1. CaCl2·2H2O [#60]: r2SCAN+rVV10 shifted to the HSE06 gap refractive index for 589 nm light polarised parallel to the a-axis 1.60, b-axis refractive index at 589 nm 1.60, refractive index at 589 nm for light polarized along c 1.61
2. SmCrO4 [#98]: r2SCAN+U shifted to the HSE06 gap ordinary index no at 589 nm (E ⊥ c) 2.37, refractive index at 589 nm for light polarized along c 2.60
3. UTeBr [Pmmn]: r2SCAN+rVV10 shifted to the HSE06 gap refractive index for 589 nm light polarised parallel to the a-axis 1.79, b-axis refractive index at 589 nm 2.65, refractive index at 589 nm for light polarized along c 2.27
4. RbRhSeS [#160]: r2SCAN shifted to the HSE06 gap ordinary index no at 589 nm (E ⊥ c) 3.90, refractive index at 589 nm for light polarized along c 3.02
5. C12H12N4O2S [#2]: r2SCAN+rVV10 shifted to the HSE06 gap n (λ = 589 nm, E at 50° to a) 1.56, RI at 589 nm (22° from the c axis) 2.23, n (λ = 589 nm, E at 42° to a) 2.32
6. Fr2PtO2 [#139]: r2SCAN+rVV10 shifted to the HSE06 gap ordinary index no at 589 nm (E ⊥ c) 1.90, refractive index at 589 nm for light polarized along c 2.30
7. InTi4Te8 [#160]: r2SCAN+rVV10 shifted to the HSE06 gap ordinary index no at 589 nm (E ⊥ c) 3.48, refractive index at 589 nm for light polarized along c 3.42
8. CsPt(HF2)F4 [#5]: r2SCAN shifted to the HSE06 gap b-axis refractive index at 589 nm 1.54, n (λ = 589 nm, E at 15° to a) 1.56, RI at 589 nm (40° from the c axis) 1.60